First-principles data

compound, symmetry, system, method, remark, result
one Fe atom on a free-standing h-BN monolayer with a four-atom vacancy (one B atom plus its three nearest neighbors removed), -, -, r²SCAN+rVV10, this method missed its lab check, depth of the deepest binding site below the free-atom energy (positive if bound) 2.78 eV; relative energy of the deepest site (zero: Fe atom in its bulk) 2.10 eV; energy at the most stable site relative to an adatom on the pristine sheet -2.39 eV
gas-phase dissociation InMe(iPr)⁺ → InMe + iPr⁺, -, -, ωB97M-V//ωB97X-D3(BJ), not checked against measurements, dissociation energy at 0 K 2.25 eV
monoclinic HfO2, P21/c, "interstitial Au, charge +2, spin 1/2, about Ci symmetry, nucleus: Au with 4 O at 2.09 to 2.10 Å and 2 Hf at 2.61 Å, part of the defect and with the most spin", HSE06, "transition-metal guests' couplings missed their lab check; this charge is never the stable one; the orbital term is left out, and may be large", isotropic hyperfine parameter a for ¹⁹⁷Au -239 MHz; b(¹⁹⁷Au) (A∥ = A_iso + 2b) -21.9 MHz
aqueous-phase deprotonation step [Cu(HSO4)(H2O)3] → [Cu(SO4)(H2O)3]⁻ + H⁺, -, "ligand, in any protonation state: sulfate", PBE0-D3(BJ)/SMD//B3LYP-D4 with no outer waters and a literature proton hydration energy, the same calculation in ωB97M-V/SMD missed its lab check; the method's mean absolute error on like measurements is 4.1 log units, negative base-10 logarithm of the acid dissociation constant at 25 °C 2.4
NH2/NH-terminated β-Si3N4(0001) with 6.0 NH2 nm⁻² and 6.0 NH nm⁻², -, "Ge atom (bonded to 4 Cl, and to N of the surface) of intact adsorbed GeCl4, coverage = 0.67/nm2", PBEsol ΔSCF on r²SCAN+rVV10 geometries, not checked against measurements; a 3p hole stands in for the 3d one; a bond of the surface opens, germanium 3d5/2 core-electron binding energy shift (ΔCEBE) from Ge bonded to 4 Cl in gaseous GeCl4 -3.98 eV
AlF on the Al/Co-terminated (110) surface of CoAl, -, -, detailed balance with unit sticking on rev-vdW-DF2, this method missed its lab check on binding energies, lg(k_des/s⁻¹) at T = 200 °C -13.6; lg(k_des/s⁻¹) at T = 300 °C -8.5; lg(k_des/s⁻¹) at T = 400 °C -5.0
Ir, Fm-3m, "freestanding 0.68 nm (110) film, 5 layers of atoms, upper face decorated with ordered hydrogen adatoms (9.5 nm⁻²), J ∥ [1-10], T = 300 K", RPBE on rescaled r²SCAN geometries, not checked against measurements; functionals differ widely on its moments, conductance per unit width in the ballistic limit (Fermi energy shifted by -0.2 eV) 11.4 G₀/nm; conductance per unit width in the ballistic limit (Fermi energy shifted by -0.1 eV) 14.4 G₀/nm; conductance per unit width in the ballistic limit (Fermi energy shifted by +0.1 eV) 13.7 G₀/nm; conductance per unit width in the ballistic limit (Fermi energy shifted by +0.2 eV) 13.8 G₀/nm
α-cristobalite SiO2(101) with 4.9 single silanols per nm², -, "reaction O-Si(nPr)Cl2* + H → O-Si(nPr)Cl* + HCl (ligand's removal by a hydrogen atom; following O-H* + Si(nPr)Cl3 → O-Si(nPr)Cl2* + HCl; the grafted Si is bonded to one O of the surface), 1.63 nm² cell", transition-state theory on RPBE//r²SCAN+rVV10, not checked against measurements, log10 of the reaction rate per free site in s⁻¹ from the gas at 1 Torr and 100 °C -2.8; log10 of the reaction rate per free site in s⁻¹ from the gas at 1 Torr and 200 °C -1.0; log10 of the reaction rate per free site in s⁻¹ from the gas at 1 Torr and 300 °C 0.1; log10 of the reaction rate per free site in s⁻¹ from the gas at 1 Torr and 400 °C 0.9
the gas-phase dissociation MoO(NMe2)2 → MoO(NMe2) + NMe2, -, -, B2GP-PLYP-D3(BJ)//ωB97X-D3(BJ), not checked against measurements, bond dissociation energy at 0 K 3.50 eV
splitting of Al(C2H5)3Cl* into Al(C2H5)2Cl* and C2H5* on the Al3Ti(110) surface with aluminum as the outermost layer, -, -, r²SCAN+rVV10//rev-vdW-DF2, "the same calculation in rev-vdW-DF2 missed its lab check; an earlier saddle may be higher; only an estimate, as no saddle converged; further bonds break past the saddle", activation energy from the adsorbed reactant 0.33 eV
SnO2 (space group P42/mnm) with 3.12% of the Sn atoms replaced by Ti (8.6×10²⁰ cm⁻³), -, "regularly spaced neutral dopants, constrained to the pristine r2SCAN cell, no SO coupling", r²SCAN, not checked against measurements, mean energy of the second-lowest Ti d level in the conduction band (above the valence band edge) 3.46 eV; bottom of the second-lowest Ti d level in the conduction band (above the valence band edge) 3.34 eV; top of the second-lowest Ti d level in the conduction band (above the valence band edge) 3.56 eV; filling of the second-lowest Ti d level in the conduction band 0.0 %; share on Ti of the second-lowest Ti d level in the conduction band 73 %
amorphous InGaZnO_x (In/Ga/Zn molar ratio 3/1/1), -, "In atom (bonded to 6 O at 2.11 to 2.26 Å), defect-free, melt-quenched sample 2", HSE06 on r²SCAN geometries, "such values missed their lab check, which had only other elements; a learned potential made the glass", ¹¹⁵In quadrupole coupling C_Q (eQV_zz/h) 198 MHz
dissociation of adsorbed Ta(NH2)Cl to adsorbed TaCl and NH2 on N-terminated ε-TaN(10-11), -, -, rev-vdW-DF2, -, "Ta-N bond length in the transition state (breaking bond) 3.12 Å; transition-state imaginary-mode wavenumber with immobile slab atoms, sign dropped 113 cm^-1; transition-state net Bader charge of the adsorbate 0.23 e; ΔZPE‡ (forward) -0.03 eV"
ZnInGaO4, R3m, "Ti incorporated on the In sublattice, ordered structure, charge state +1, phonon-carrier scattering neglected, defect concentration 1×10²⁰ cm⁻³, directionally averaged", r²SCAN + T-matrix and Boltzmann transport, "this method missed its lab check on dopants that give free carriers; the defect's scattering is probably a little low; the change in the bonds probably reaches beyond the atoms calculated; the real, disordered material conducts heat much less well; probably a little high, from the phonon mesh", relative reduction in κph (300 K) 10 %; defect-induced thermal resistivity at 300 K 4.7 m K/kW
gas-phase dissociative electron attachment e⁻ + Ti(OiPr)3 → Ti(OiPr)2⁻ + OiPr, -, -, B2GP-PLYP-D3(BJ)//ωB97X-D3(BJ), not checked against measurements; spin-contaminated, thermochemical threshold at 0 K 4.33 eV
cubic BAs, F-43m, Y on B's site, r²SCAN, this charge state isn't settled, "d_min(Y–As), q = +2 2.48 Å; off-center displacement of Y (charge state +2) 0.91 Å; d_min(Y–As), q = +1 2.50 Å; off-center displacement of Y (charge state +1) 0.88 Å; d_min(Y–As), q = 0 2.44 Å; off-center displacement of Y (charge state 0) 1.05 Å"